Calculations on 4H-stannic sulfide (+1.6% biaxial strain in the (0001) plane, other dimensions held) with PBE+D3 yield a total energy per atom referenced to zero strain of 5.473 meV atom⁻¹ and a ⟨σ∥⟩ (tension positive) of 2.268 GPa.

With DFT (PBE), we obtain for MoReS4 (molybdenum rhenium sulfide) (P-6m2, hexagonal) a density of states within about 0.2 eV of the Fermi energy of 0.573 states/eV per atom.

With DFT-LDA, we obtain for BeZnS2 (beryllium zinc sulfide) (R3m, rhombohedral) an electron effective mass of 0.40 mₑ.

With DFT-LDA, we obtain for tellurium (Te) (Cmmm, orthorhombic) an incompressibility of 59 GPa. When Te (P3121) is measured, the bulk modulus is 23 GPa (298 K).

Calculations on Ge3C (C2/m) with PET-OMat-S (machine-learned potential) yield a frequency of the lowest Γ-point optical mode (negative values denote imaginary frequencies) of 99.83 cm-1.

Calculations on CaPbSn2O6 (calcium lead tin oxide) (Amm2, orthorhombic) with PBE0 yield a calculated smallest valence-to-conduction band gap at the same k-point of 4.335 eV.

With bond-order (force field), we obtain for ordered CdSe0.2Te0.8 (R3m, rhombohedral) a frequency of the lowest Γ-point optical mode (negative values denote imaginary frequencies) of 27.72 cm-1.

Calculations on ordered Cu2Sb0.25As0.75 (Amm2, orthorhombic) (+0.5% biaxial strain in the (010) plane) with r2SCAN meta-GGA yield a density of states within about 0.4 eV of the Fermi energy of 0.304 states/eV per atom, a total energy per atom referenced to zero strain of 0.369 meV atom⁻¹ and a ⟨σ∥⟩ (tension positive) of 0.854 GPa.